Simulation summary

Q: What does HSE06 with spin–orbit coupling give for the GaAs–In<sub>0.5</sub>Al<sub>0.25</sub>Ga<sub>0.25</sub>As<sub>0.25</sub>P<sub>0.75</sub> heterointerface on GaAs(001)?
A: The CBM of In<sub>0.5</sub>Al<sub>0.25</sub>Ga<sub>0.25</sub>As<sub>0.25</sub>P<sub>0.75</sub> relative to GaAs is 0.190 eV, the VBM of GaAs relative to In<sub>0.5</sub>Al<sub>0.25</sub>Ga<sub>0.25</sub>As<sub>0.25</sub>P<sub>0.75</sub> is 0.407 eV, the computed band gap of GaAs is 1.30 eV and the computed band gap of In<sub>0.5</sub>Al<sub>0.25</sub>Ga<sub>0.25</sub>As<sub>0.25</sub>P<sub>0.75</sub> is 1.90 eV.

Task: estimate the HSE06 with r²SCAN's spin-orbit shift result for monolayer WS<sub>2</sub> stacked on monolayer ZrS<sub>2</sub>.
Answer: computed band gap of ZrS<sub>2</sub> 1.98 eV and computed band gap of WS<sub>2</sub> 2.04 eV

Task: estimate the HSE06 with spin–orbit coupling result for Si0.375Ge0.625/Ge on Ge(001).
Answer: CBM of Ge relative to Si<sub>0.375</sub>Ge<sub>0.625</sub> 0.216 eV, VBM of Si<sub>0.375</sub>Ge<sub>0.625</sub> relative to Ge -0.220 eV, computed band gap of Si<sub>0.375</sub>Ge<sub>0.625</sub> 0.719 eV and computed band gap of Ge 0.716 eV

Task: estimate the r²SCAN+rVV10 with HSE06 band edges result for Pnma YF3(101) on R-3m CdCl2(0001).
Answer: VBM of YF<sub>3</sub> relative to CdCl<sub>2</sub> -1.87 eV and CBM of YF<sub>3</sub> relative to CdCl<sub>2</sub> 3.58 eV